Computed values

Compound, System, Method, "mag. moment on the MgF (atomic spheres, 55.77 fs) [μ_B]", "mag. moment on the MgF (atomic spheres, 68.11 fs) [μ_B]", "mag. moment on the MgF (atomic spheres, 83.94 fs) [μ_B]", "mag. moment on the MgF (atomic spheres, 100.04 fs) [μ_B]"
"MgO(100), initially bare, with O swapped for 2 F at 2.8 nm⁻²", "recoil ejection of MgF from the surface, kick along the outward normal to the group MgF as a whole with ligands that it shared with its neighbours, which has 3 Mg-F and 1 F-Mg bonds to the surface and whose Mg is outermost, 1.41 nm² cell at 0 K, one trajectory after a recoil of 15.66 eV", r2SCAN molecular dynamics, 0.00, 0.00, 0.00, 0.09